Q: What does rev-vdW-DF2//r²SCAN+rVV10 give for FC6H4NH2 adsorbed on methylated amorphous SiO2 (a model of SiOCH), with 2.8 Si-CH3 and 1.4 OH per nm² (1.45 nm² cell) (remark: not checked against measurements; one patch of a glass that a learned potential made; the slab may have a lower form)?
A: The energy change on adsorption of the intact molecule (negative if bound) is -0.91 eV.

Task: estimate the rev-vdW-DF2//r²SCAN+rVV10 result for tetrakis(dimethylamido)titanium adsorbed on a full inhibitor layer of butanethiol (bound by BuSH → C4H9S* + ½ H2; 5.7 per nm²) on bare Ru(0001) (1.57 nm² cell) (remark: not checked against measurements).
Answer: energy change on adsorption of the intact molecule (negative if bound) -0.52 eV

Q: What does r²SCAN+rVV10 give for RuO4 adsorbed on a full inhibitor layer of HCOOH (bound by HCOOH + NH2* → CHO2* + NH3; 4.3 per nm²), less one molecule per cell, on a-Si$_3$N$_4$ slab terminated by NH$_2$ (4.3 nm⁻²) and NH (4.3 nm⁻²) (in-plane cell area 1.16 nm²) (remark: not checked against measurements; one patch of a glass that a learned potential made; the slab has a lower form)?
A: The energy change on adsorption of the intact molecule (negative if bound) is -0.67 eV.

Q: What does r²SCAN+rVV10 give for bis(ethylcyclopentadienyl)ruthenium adsorbed on a full inhibitor layer of trimethoxy(propyl)silane (bound by Si(nPr)(OMe)3 → SiC5H13O2* + CH2O* + ½ H2; 2.0 per nm²) on bare W(110) (1.48 nm² cell) (remark: not checked against measurements)?
A: The energy change on adsorption of the intact molecule (negative if bound) is -1.03 eV.